Calculated properties

r²SCAN+rVV10 and r²SCAN predicts that Ag2CdSnSe2S2 in Fmm2 (remark: signs depend on the cell's orientation) has a piezoelectric constant e15 of -0.29 C/m², a piezoelectric constant e24 of 0.24 C/m², a piezoelectric constant e31 of -0.26 C/m², a piezoelectric constant e32 of 0.29 C/m² and a piezoelectric constant e33 of 0.00 C/m².
DFT-r2SCAN predicts that YCa2SbO6 in R3 (remark: signs depend on the cell's orientation) has a piezoelectric constant e11 of -0.07 C/m², a piezoelectric constant e14 of 0.04 C/m², a piezoelectric constant e15 of 0.38 C/m², a piezoelectric constant e22 of 0.02 C/m², a piezoelectric constant e31 of -0.10 C/m² and a piezoelectric constant e33 of 1.54 C/m².
r²SCAN+rVV10 and r²SCAN predicts that arsenic oxytrifluoride (AsOF3) in P1 (remark: signs depend on the cell's orientation) has a piezoelectric constant e11 of -0.28 C/m², a piezoelectric constant e12 of 0.04 C/m², a piezoelectric constant e13 of 0.05 C/m², a piezoelectric constant e14 of 0.01 C/m², a piezoelectric constant e15 of 0.25 C/m² and a piezoelectric constant e16 of 0.05 C/m².
r²SCAN+rVV10 and r²SCAN gives MoO3 in Pc (remark: signs depend on the cell's orientation) a piezoelectric constant e31 of -2.58 C/m², a piezoelectric constant e32 of 1.78 C/m², a piezoelectric constant e33 of 2.03 C/m² and a piezoelectric constant e35 of -0.05 C/m².
r²SCAN+rVV10 and r²SCAN gives potassium ditelluride (K2Te2) in P-62m (remark: signs depend on the cell's orientation) a piezoelectric constant e11 of -0.02 C/m².
DFT-r2SCAN gives ZnBeSe2 in Pmc21 (remark: signs depend on the cell's orientation) a piezoelectric constant e15 of 0.02 C/m², a piezoelectric constant e24 of 0.01 C/m², a piezoelectric constant e31 of 0.00 C/m², a piezoelectric constant e32 of 0.00 C/m² and a piezoelectric constant e33 of -0.12 C/m².
r²SCAN+rVV10 and r²SCAN gives TeS in P1 (remark: signs depend on the cell's orientation) a piezoelectric constant e21 of 0.12 C/m², a piezoelectric constant e22 of 0.51 C/m², a piezoelectric constant e23 of 0.23 C/m², a piezoelectric constant e24 of -0.11 C/m², a piezoelectric constant e25 of 0.01 C/m² and a piezoelectric constant e26 of 0.35 C/m².
DFT-r2SCAN gives 19H-silicon carbide (remark: signs depend on the cell's orientation) a piezoelectric constant e15 of 0.02 C/m², a piezoelectric constant e22 of -0.01 C/m², a piezoelectric constant e31 of -0.02 C/m² and a piezoelectric constant e33 of 0.08 C/m².